First-principles data

Compound & Space group & Method & Result \\
\hline
intermetallic HfCuAl₂ & Cmcm & DFT-r2SCAN & states at the Fermi level 0.64 per eV per atom \\
intermetallic La₃Mg₃Ir & Fd-3m & DFT-r2SCAN & states at Fermi level with spin-orbit coupling 0.85 per eV per atom; cohesive energy with spin-orbit coupling 3.67 eV/atom \\
intermetallic ScMgIrPt & F-43m & DFT-r2SCAN & permittivity at 633 nm (ε1) -10; permittivity at 633 nm (ε2) 11 \\
InAsTe3 & P21/m & r2SCAN+rVV10 & interband ε2 (3 eV) 25; interband ε2 (5 eV) 5.8 \\
intermetallic Lu₃Ga₅ & Pnma & DFT-r2SCAN & formation energy -0.66 eV per atom \\
C₂₁H₁₃ClO & P-1 & r2SCAN+rVV10 shifted to the HSE06 gap & calculated onset above band gap 0.01 eV; onset of direct absorption at 10 per μm 2.66 eV; direct absorption at 589 nm 0.00 per μm; efficiency of an ideal solar cell 0.5 μm thick by direct absorption 10.1 % \\
cesium lithium manganese telluride (CsLiMnTe₂) & I-4m2 & r2SCAN+rVV10 & energy above hull 0.0 meV/atom; cohesive energy 3.27 eV/atom; density 4.71 g/cm³; formation energy with spin-orbit coupling -1.090 eV/atom \\
Tl₄SiS₄ & Cc & r2SCAN+rVV10 & distance to the next valence band 0.22 eV \\